Hg$_{2}$Cd$_{2}$BeTe$_{5}$ in P1, No. 1 by DFT-LDA (remark: doubtful: it includes the strain energy of another functional's geometry) → alloy formation enthalpy from the I-4 parent compounds BeCd$_{4}$Te$_{5}$ and BeHg$_{4}$Te$_{5}$ 1.485 meV atom⁻¹